{"formula": "clean Cu(111) compared with amorphous HfO2 with an OH density of 6.7 nm⁻²", "case": "initial uptake of HfI4 after the inhibitor bis(dimethylamino)dimethylsilane (100 Pa; a full layer wherever it stays), precursor partial pressure 10 Pa", "xc": "transition-state theory on rev-vdW-DF2//r²SCAN+rVV10 (no better than guessing on published processes)", "remark": "this method missed its lab check on sticking probabilities; first steps on ideal surfaces, not a film's selectivity; one patch of a glass that a learned potential made; this approach missed its lab check on selectivity; uptake on Cu(111) may be too high; uptake on HfO2 may be too high", "log10 of the uptake rate on Cu(111) over that on HfO2 (150 °C)": 0.1, "log10 of the uptake rate on Cu(111) over that on HfO2 (250 °C)": 0.7, "log10 of the uptake rate on Cu(111) over that on HfO2 (350 °C)": 0.6}